DFT results

Q: What does a collision-limit estimate on ωB97M-V//PBE0-D3(BJ) give for the gas-phase reaction FeCpH(CO)2 → FeCpH(CO) + CO (remark: not checked against measurements; unsure, as CCSD(T) disagrees)?
A: The log10 of an upper bound on the high-pressure rate constant in s⁻¹ (200 °C) is 3.2, the log10 of an upper bound on the high-pressure rate constant in s⁻¹ (300 °C) is 6.0 and the log10 of an upper bound on the high-pressure rate constant in s⁻¹ (400 °C) is 8.0.

Task: estimate the a collision-limit estimate on ωB97M-V//PBE0-D3(BJ) result for the gas-phase reaction HfF4(py) → HfF4 + pyridine (py: pyridine) (remark: not checked against measurements).
Answer: log10 of an upper bound on the high-pressure rate constant in s⁻¹ (200 °C) 5.5, log10 of an upper bound on the high-pressure rate constant in s⁻¹ (300 °C) 7.6 and log10 of an upper bound on the high-pressure rate constant in s⁻¹ (400 °C) 9.1